ZrNi₂Si₂ (space group I4/mmm) by r²SCAN+rVV10 -> N(E) within ~0.2 eV of EF 0.548 states/eV per atom
ordered W₀.₅Mo₀.₅O₃ (space group R3m), (0001) biaxial strain, ε = -1% by DFT-HSE06 -> strain perpendicular to the (0001) plane 0.919 %
C₉H₅N (space group P1̄) by HSE06+D3(BJ) -> calculated band-gap energy 3.81 eV
CuBi₂PtO₆ (space group R3) by r²SCAN-L -> N(E) within ~0.2 eV of EF 0.396 states/eV per atom, spin polarisation of the electronic states near the Fermi level -94.12 %, largest on-site spin moment 0.524 μ_B
W₂GaC (space group P6₃/mmc) by DFT-HSE06 -> ΔEf 0.09 eV atom⁻¹
AgTl₅ (space group P4/mmm) by PET-OMAD-S (machine-learned potential) -> modulus of rigidity (Hill average) 6.90 GPa, Hill Young's modulus EH 19.53 GPa, C11 49.31 GPa, C12 30.88 GPa, C13 35.92 GPa, C33 42.52 GPa
MgPbZn₂Se₂S₂ (space group Cm) by HISS+SOC -> electron band mass 0.27 m₀
Bi₂SbAsS₆Se₂ (space group P1) by r²SCAN+D3(BJ) (remark: doubtful: it includes the strain energy of another functional's geometry) -> ΔEf -0.18 eV atom⁻¹